First-principles data

Formula, Space group, Functional, Remark, Second-order elastic constant C11 [GPa], Second-order elastic constant C12 [GPa], Second-order elastic constant C44 [GPa]
cubic RuCu2Ag intermetallic, #216, HSE06 hybrid DFT, doubtful: the cell is unstable against strain in DFT, 101.3, 130.1, 56.88